With r2SCAN meta-GGA, we obtain for NaLa2Se3 (space group P-3m1, trigonal) an E_f of -2.10 eV per atom.
Calculations on MnZnGa4O8 (space group F-43m, cubic) ((111) biaxial strain, ε = +2%) with mBJ yield a maximum atom-resolved spin moment of 4.497 μ_B.
Calculations on ZrNbNi2Ge2 (space group Pmn21, orthorhombic) with SevenNet-0 (machine-learned potential) yield an E_f of -0.66 eV per atom.
With PBEsol+DMFT, we obtain for Ca2NdRuO6 (space group Fm-3m) a maximum PM-phase persistent d-shell moment of 2.393 μ_B and a largest instantaneous d-shell moment m_inst of 2.706 μ_B.
With r2SCAN meta-GGA, we obtain for TaCrW2C3 (space group R3m) (at 9 GPa) a theoretical band gap of 0.00 eV.
With HSE06 hybrid DFT, we obtain for UCu2 (space group Cmcm, orthorhombic) a theoretical band gap of 0.00 eV.
Calculations on theta-Al2Cu (space group I4/mcm) (+2.4% biaxial strain in the (100) plane, other dimensions held) with DFT (PBEsol) yield a N(E) within ~0.2 eV of E_F of 0.357 states/eV per atom, a strain energy of 12.60 meV atom⁻¹ and an average in-plane stress (tensile positive) of 5.401 GPa.
With r²SCAN+D3(BJ)-ATM, we obtain for Sc3Y2Al2N7 (space group R3m) a volume per atom of 11.3 Å³ per atom.
With mTASK, we obtain for ScNi3Ga2 (space group P63/mmc) (-1% uniaxial strain along [0001]) a N(E) within ~0.4 eV of E_F of 0.419 states/eV per atom.
When Se (trigonal, P3121) at ambient pressure is measured, the hole mass is 1.4 m_e (density-of-states). Calculations on cyclohexaselenium (elemental selenium) (at 4.5 gigapascals) with HSE06+D3 (remark: doubtful) yield a reciprocal of the direction-averaged inverse hole effective mass of 1.423 m_e.
With evGW@r²SCAN, we obtain for SrAg2GeS2Se2 (space group P1, triclinic) ((010) biaxial strain, ε = -3%) a theoretical band gap of 1.37 eV.
With MACE-MPA-0 (machine-learned potential), we obtain for Ta4Au (space group Fmmm) (+1.6% biaxial strain in the (001) plane) a volume per atom of 18.4 Å³ per atom.
With HSE06 hybrid DFT, we obtain for KNaPuCl6 (space group Cm, monoclinic) ((001) biaxial strain, ε = +2%) a maximum atom-resolved spin moment of 4.246 μ_B.
Calculations on MoPd5 (space group P-62m) with r2SCAN meta-GGA yield a bulk elastic modulus of 214 GPa.
Calculations on Li2SnTe3 (space group Cm, monoclinic) (ordered, space group Cm) with HSE06 hybrid DFT yield a theoretical band gap of 0.66 eV.
With PBEsol+SOC, we obtain for Hf4Si2GeZn (space group P-6m2, hexagonal) a volume per atom of 19.2 Å³ per atom.